Computed values

crystal & symmetry & case & method & remark & result \\
\hline
tetragonal Ca$_2$RuN$_2$ & I4/mmm & - & r2SCAN meta-GGA & - & ΔE$_f$ -0.74 eV/atom \\
TaIr2Cu & I4/mmm & -1.6% biaxial strain in the (001) plane & r2SCAN meta-GGA & - & strain along the (001) plane normal 2.239 % \\
rhombohedral Sn$_2$Pb$_3$Se$_2$Te$_3$ & R3m & - & r2SCAN meta-GGA & without LO-TO splitting & highest Γ-point phonon frequency 141 1/cm \\
orthorhombic Mg$_3$V$_2$O$_8$ (magnesium orthovanadate) & Cmce & +3.6% uniaxial strain along [001] & r2SCAN meta-GGA & - & volume per atom 11.2 Å3/atom \\
Pt4AsP6N & P1 & - & PET-OMAD-S (machine-learned potential) & - & transverse wave speed c$_T$ in a polycrystalline solid 3.099 km/s; Debye temperature from elastic constants 415.8 K \\
Cu₂HgSnTe₄ & I4̄2m & - & optPBE-vdW & - & ΔE$_f$ -0.12 eV/atom \\
monoclinic CsK$_2$Au$_3$Br$_6$ & C2/m & - & MS-B86bl & doubtful: it includes the strain energy of another functional's geometry & ΔE$_f$ -0.96 eV/atom \\
tetragonal Hf$_2$MoPd & P4/mmm & - & r2SCAN meta-GGA & - & room-temperature resistivity 16.9 μΩ·cm \\